PBEsol (partly with r2SCAN force constants) + T-matrix and Boltzmann transport predicts that Mn on Ga's site in zinc-blende GaSb (space group F-43m) (charge -1, 5 unpaired electrons, no free-carrier scattering, 1e20 defects/cm³) (remark: the same calculation in r2SCAN missed its lab check on dopants that give free carriers; the defect's scattering is probably a little low; leaves out scattering by the defect's spin or reorientation; the host's gap nearly or wholly closes in this functional) has a mean phonon-defect scattering rate at 0.5 THz (force-constant perturbation only) of 0.14 ns⁻¹, a mean phonon-defect scattering rate at 1 THz (force-constant perturbation only) of 5.8 ns⁻¹, a mean phonon-defect scattering rate at 1.5 THz (force-constant perturbation only) of 48 ns⁻¹, a mean phonon-defect scattering rate at 2 THz (force-constant perturbation only) of 35 ns⁻¹ and a mean phonon-defect scattering rate at 3 THz (force-constant perturbation only) of 4.0 ns⁻¹.
HSE06 gives the Ca–Cu complex (Ca_{Al}–Cu_{i}) in corundum (Al2O3) (charge -1, spin 1/2, about C3 symmetry, nucleus: Cu with 6 O at 2.10 to 2.24 Å and 1 Al at 2.14 Å, part of the defect, 2.14 Å from the atom with the most spin) (remark: transition-metal guests' couplings missed their lab check; this charge is never the stable one; the orbital term is left out, and may be large) a ⁶³Cu anisotropic hyperfine constant b (A∥ = a + 2b) of 84.9 MHz.
a mean-field microkinetic model on RPBE//rev-vdW-DF2 (worse than guessing on published processes) predicts that thermal ALD of Rh on Rh(211) using sequential pulses of Rh(acac)3, O3 and H2 (doses: 10 Pa for 2 s then 100 Pa for 10 s then 100 Pa for 10 s, with 5 s purges, acac: acetylacetonate) (remark: this model missed its lab check; every site acts as a step edge in the model; the model has no sink for the precursor's carbon, so any that stays limits growth; saturation is unsure, as dense layers rebuild the surface; etching; that may be false, as this functional puts deposition too far uphill; the outcome rests on a by-product's vapour pressure, which is very unsure; etching may be this functional's error) has a net Rh GPC at 400 °C of -3.1 atoms/nm².
PBEsol gives an SnS-type monolayer of SiGeSe2 (Si and Se above, Ge and Se below) (in a form that is relaxed from a start with the two planes slid opposite ways, and the metals close together between the chalcogens, on the polar form's lattice) (remark: not checked against measurements; the gap closes, so it's sensitive to the k-mesh) an energy relative to the polar phase of -269.02 meV per 4-atom cell.
PBE0-D3(BJ)//ωB97X-D3(BJ) gives the gas-phase dissociative ionization e⁻ + SbMe2Ph → SbMe2⁺ + Ph + 2 e⁻ (remark: not checked against measurements) a thermochemical onset at 0 K of 10.40 eV.
r2SCAN predicts that the In–Na complex (In_{Cd}–Na_{Cd}) in zinc-blende CdTe (charge 0, atom: In with 4 Te at 2.78 to 2.84 Å, part of the defect) has a ground-state q_Bader(In) of 0.84 e.
r2SCAN+rVV10 gives orthorhombic Hf0.5Zr0.5O2 (Pbcn, nonpolar) doped with 3.12 cation% Y and 1.56 anion% F (σ = 0, single SQS configuration, Zr16Hf15YO63F) (remark: not checked against measurements) a ΔE vs. Pca2_1 of 93.5 meV per formula unit.
r2SCAN+rVV10//rev-vdW-DF2 predicts that adsorbed H2O on Mo(110) with preadsorbed Cl at 8.9 atoms/nm² (1.12 nm² surface supercell) (remark: the same calculation in rev-vdW-DF2 missed its lab check on clean surfaces) has a chemisorption or physisorption energy (negative if bound) of -0.20 eV.
r2SCAN gives a Zn atom (bonded to 4 O; 3.65 Å from the defect) at interstitial H (charge -1; as H on metal; nearest metals Zn at 1.7 Å, Ga at 1.8 Å, In at 2.6 Å, Ga at 3.0 Å and Zn at 3.0 Å) in amorphous 2:1:3 indium-gallium-zinc oxide (remark: not checked against measurements; a learned potential made the glass; usually not the lowest form at this charge; without the cell's charged background, about 0.2 eV higher per unit of positive charge; with the core hole its sign may differ) an initial-state Zn 1s binding energy relative to the average for zinc in the defect-free film of 0.14 eV and an initial-state zinc 1s core-electron binding energy minus that of the same atom without the defect of 0.00 eV.
r2SCAN+rVV10 predicts that a loss peak (mostly the umbrella of CH3 bonded to Si) in the infrared difference spectrum (after less before, reacting groups only, field normal to the surface, 20 cm-1 line width) of the step O-SiMe3* + InMe3 → O-InMe2* + SiMe4 (earlier: SiMe3(NMe2) binds at O-H and loses NMe2 as HNMe2) on α-cristobalite SiO2(101) with 4.9 single silanols per nm² (1.6 nm² cell) (remark: not checked against measurements; the product may have lower forms) has a loss of infrared intensity per cell, expressed as that of a single line of equal height of 15 km/mol.
r2SCAN ΔSCF on r2SCAN+rVV10 geometries predicts that a C atom (in C12H9Co2O6; bonded to O and Co; C-O 1.14 Å, C-Co 1.77 Å; one of 3 alike) of reacted dicobalt hexacarbonyl tert-butylacetylene (split into C12H9Co2O6 (on N and Si) and H (on N)) on clean β-Si3N4(0001) surface (adsorbate coverage of 0.67 per nm²) (remark: not checked against measurements; the surface is metastable, as it has a lower form; other products may be lower) has an initial-state part of the C 1s shift (relative to C bonded to O and Co in gaseous CCTBA, a mean over 6 such atoms) of 0.03 eV.
ωB97M-V/SMD//B3LYP-D4 gives the first intermediate in the aqueous oxidation of the Ge-Si bond of Ge(OSiH3)2(SiH3)-SiH3 (a cluster model of SiGe under its native oxide) by H2O2 (3 further explicit waters, etchant at 1 mol/L, multistep oxidation; at this point: with the bond whole) a Ge-Si Wiberg bond order (bond to the leaving group) of 0.84, an IAO atomic charge at the Ge centre of 0.77 e and a leaving Si atom charge (IAO) of 0.60 e.
r2SCAN gives substitutional Ta on the Al site in Al3GaP4 (space group P-43m, No. 215) (ordered alloy) a minimum Ta–P interatomic distance in charge state +1 of 2.43 Å, a Ta displacement from the ideal lattice site, charge state +1 of 0.01 Å, a minimum Ta–P interatomic distance in charge state 0 of 2.45 Å and a Ta displacement from the ideal lattice site, charge state 0 of 0.01 Å.
PBEsol ΔSCF on r2SCAN+rVV10 geometries predicts that a surface Cu atom (bonded to H and O; 0.8 Å below the adsorbate-free surface's top heavy atom) beside reacted trisilylamine (split into H8NSi3 (on Cu and O) and H (on Cu)) on Cu2O(111) (clean surface) (adsorbate coverage of 0.81 per nm²) (remark: its lab check passed, but had no case like this; another termination may be more stable; the surface is metastable, as it has a lower form; other products may be lower; less sure for a transition metal in a compound) has a XPS chemical shift of Cu 2p3/2 from the substrate component of 0.12 eV.
HSE06 ΔSCF on r2SCAN+rVV10 geometries gives a surface Hf atom (bonded to 6 O, and to O of the adsorbate; 1.5 Å below the adsorbate-free surface's top heavy atom; one of 2 alike) beside intact adsorbed Hf(OtBu)4 on hydroxyl-covered monoclinic HfO2(-111) with OH densities of 2.3 nm⁻² (terminal) and 2.3 nm⁻² (bridging) (adsorbate coverage of 0.57 per nm²) (remark: its lab check passed, but had no case like this; its calibration, in a metal, may not carry over; less sure for a transition metal in a compound) a Hf 4f7/2 core-level binding energy (CLBE, from the surface's pre-adsorption vacuum level, aligned to one measured peak) of 21.31 eV.
RPBE at r2SCAN's lattice predicts that the Ga–H complex (Ga_{As}–H_{i}) in zinc-blende AsGa (space group F-43m, No. 216) (charge state -1, Cs symmetry) (remark: the cell may be too small) has a mean bond length d_H–Ga from the defect H to its 2 nearest Ga atoms (64-atom host supercell, 1×1×1 k-mesh) of 1.679 Å.